Calculated properties

* monoclinic Sc3ZrRu4 (#12): r²SCAN average Sc-site bond length (8 nearest neighbors) 2.781 Å
* monoclinic Sc2InSe4Cl (#12): GGA-PBEsol average Sc-site bond length (8 nearest neighbors) 2.816 Å